Computed values

monoclinic HfO2 (P21/c), Na on Hf's site, net spin 0 μB at charge -1 and 1 μB at charge -2 | DD-r²SCAN (remark: one charge is never the lowest (negative U); from an extrapolated curve; such values missed their lab check) | energy released on relaxing charge state -1 from the equilibrium geometry of charge state -2 to its own: 2.92 eV
quartz (SiO2) (No. 154), oxygen–silicon divacancy (V(O)–V(Si)), total spin moment of 0 μB in the 0 charge state and 1 μB in the -1 charge state, with a metastable structure in the -1 charge state | DFT-HSE06 (remark: a lower electronic state was found; such values missed their lab check) | energy released on relaxing charge state 0 from the equilibrium geometry of charge state -1 to its own: 3.12 eV | energy released on relaxing charge state -1 from the equilibrium geometry of charge state 0 to its own: 4.28 eV
c-Si, antimony-chlorine pair (Sb(Si)–Cl(i)), spin-polarized, total moment 0 μB at charge state +2 and 1 μB at charge state +1 | DFT-HSE06 (remark: one charge is never the lowest (negative U); the pair isn't bound at some charges; such values missed their lab check) | energy released on relaxing charge state +2 from the equilibrium geometry of charge state +1 to its own: 0.30 eV | Huang–Rhys factor in charge state +2, starting from the geometry of charge state +1: 12 | effective phonon energy at charge +2, +2/+1 configuration coordinate: 25 meV | effective phonon energy at charge +1, +2/+1 configuration coordinate: 16 meV | free-to-bound emission linewidth at 0 K (hole capture in charge state +1): 0.20 eV
β-Si3N4, platinum-on-silicon substitution (Pt(Si)), spin-polarized, total moment 0 μB at charge state -2 and 1 μB at charge state -3 | DFT-r2SCAN (remark: the spin is unsure; such values missed their lab check) | energy released on relaxing charge state -2 from the equilibrium geometry of charge state -3 to its own: 1.08 eV | energy released on relaxing charge state -3 from the equilibrium geometry of charge state -2 to its own: 1.22 eV